DFT results

Calculations on decohesion at a (100) layer of zinc atoms substituting for molybdenum in molybdenum (space group Im3̄m) (2.52 Zn atoms/nm² (1 per 4 primitive surface cells), charge-neutral supercell, cleaved between atomic layers 1.58 Å apart) with PBEsol on rescaled r2SCAN geometries (remark: not checked against measurements; may be of another magnetic state) yield a change in rigid work of separation per Zn atom relative to the pure crystal of -2.07 eV, a critical stress σc for rigid cleavage, estimated at the r²SCAN peak-stress opening of 39.1 GPa and an estimated change in peak cohesive stress (σ_max − σ_max,pure)/σ_max,pure at the r2SCAN peak-traction opening of -7.5 %. Calculations on decohesion at a (111) layer of zinc atoms substituting for rhodium in elemental rhodium (space group Fm3̄m) (4.0 Zn atoms/nm² (1 per 4 primitive surface cells), charge-neutral supercell, cleaved between atomic layers 2.19 Å apart) with PBEsol on rescaled r2SCAN geometries (remark: not checked against measurements; may be of another magnetic state) yield a change in rigid work of separation per Zn atom relative to the pure crystal of -0.42 eV, a critical stress σc for rigid cleavage, estimated at the r²SCAN peak-stress opening of 35.2 GPa and an estimated change in peak cohesive stress (σ_max − σ_max,pure)/σ_max,pure at the r2SCAN peak-traction opening of -6.9 %.